Calculated properties

formula; symmetry; system; functional; result
CN2O2Yb2; P-3m1, trigonal; absolute temperature 600 K; DFT-r2SCAN; "lattice thermal conductivity 3.7 W/(m K); isotopically pure lattice thermal conductivity 3.7 W/(m K); lattice thermal conductivity in 100 nm grains 3.2 W/(m K); lattice thermal diffusivity 1.3 mm²/s; isochoric heat capacity 2.76 MJ/(m³ K); heat capacity weighted anharmonic linewidth percent of frequency 5.8"
Al2Ge2O8Sr; P-3, trigonal; absolute temperature 600 K; DFT-r2SCAN; "lattice thermal conductivity 2.4 W/(m K); isotopically pure lattice thermal conductivity 2.4 W/(m K); lattice thermal conductivity in 100 nm grains 2.1 W/(m K); lattice thermal diffusivity 0.95 mm²/s; isochoric heat capacity 2.53 MJ/(m³ K); heat capacity weighted anharmonic linewidth percent of frequency 4.4"
NaO6Si2V pyroxene; -; absolute temperature 300 K; r²SCAN+U; "lattice thermal conductivity 8.5 W/(m K); isotopically pure lattice thermal conductivity 8.5 W/(m K); lattice thermal conductivity in 100 nm grains 5.7 W/(m K); lattice thermal diffusivity 3.3 mm²/s; isochoric heat capacity 2.57 MJ/(m³ K); heat capacity weighted anharmonic linewidth percent of frequency 1.4"
Ba2CuMg2P3; P6_3/mmc, hexagonal; absolute temperature 300 K; DFT-r2SCAN; "lattice thermal conductivity 2.8 W/(m K); isotopically pure lattice thermal conductivity 2.9 W/(m K); lattice thermal conductivity in 100 nm grains 2.1 W/(m K); lattice thermal diffusivity 1.8 mm²/s; isochoric heat capacity 1.57 MJ/(m³ K); heat capacity weighted anharmonic linewidth percent of frequency 2.2"
CdMg4Se5; P3m1, trigonal; absolute temperature 300 K; r²SCAN+rVV10; "lattice thermal conductivity (a) 10 W/(m K); lattice thermal conductivity (b) 10 W/(m K); lattice thermal conductivity (c) 3.8 W/(m K)"
O12SeY6; R-3, rhombohedral; absolute temperature 300 K; DFT-r2SCAN; "lattice thermal conductivity 5.8 W/(m K); isotopically pure lattice thermal conductivity 5.8 W/(m K); lattice thermal conductivity in 100 nm grains 3.8 W/(m K); lattice thermal diffusivity 2.4 mm²/s; isochoric heat capacity 2.45 MJ/(m³ K); heat capacity weighted anharmonic linewidth percent of frequency 1.7"
CuO2Sr; Cmcm, orthorhombic; absolute temperature 300 K; DFT-r2SCAN; "lattice thermal conductivity (a) 5.0 W/(m K); lattice thermal conductivity (b) 6.5 W/(m K); lattice thermal conductivity (c) 11 W/(m K)"
B4O12Sc3Tl; R32, rhombohedral; absolute temperature 300 K; DFT-r2SCAN; "lattice thermal conductivity 3.2 W/(m K); isotopically pure lattice thermal conductivity 3.2 W/(m K); lattice thermal conductivity in 100 nm grains 2.7 W/(m K); lattice thermal diffusivity 1.3 mm²/s; isochoric heat capacity 2.46 MJ/(m³ K); heat capacity weighted anharmonic linewidth percent of frequency 2.6"
AcITl; R-3m, rhombohedral; absolute temperature 600 K; r²SCAN+rVV10; "lattice thermal conductivity 0.95 W/(m K); isotopically pure lattice thermal conductivity 0.95 W/(m K); lattice thermal conductivity in 100 nm grains 0.77 W/(m K); lattice thermal diffusivity 0.91 mm²/s; isochoric heat capacity 1.04 MJ/(m³ K); heat capacity weighted anharmonic linewidth percent of frequency 2.8"
InNOZn; Pmc2_1, orthorhombic; absolute temperature 300 K; DFT-r2SCAN; "lattice thermal conductivity 16 W/(m K); isotopically pure lattice thermal conductivity 17 W/(m K); lattice thermal conductivity in 100 nm grains 8.0 W/(m K); lattice thermal diffusivity 6.9 mm²/s; isochoric heat capacity 2.40 MJ/(m³ K); heat capacity weighted anharmonic linewidth percent of frequency 1.8"
Mn3O8Zn2; C2/m, monoclinic; absolute temperature 300 K; r²SCAN+U; "lattice thermal conductivity (a) 10 W/(m K); lattice thermal conductivity (b) 12 W/(m K); lattice thermal conductivity (c) 17 W/(m K)"
AsBe2P3Si2; C2, monoclinic; absolute temperature 600 K; DFT-r2SCAN; "lattice thermal conductivity 33 W/(m K); isotopically pure lattice thermal conductivity 34 W/(m K); lattice thermal conductivity in 100 nm grains 13 W/(m K); lattice thermal diffusivity 15 mm²/s; isochoric heat capacity 2.24 MJ/(m³ K); heat capacity weighted anharmonic linewidth percent of frequency 0.67"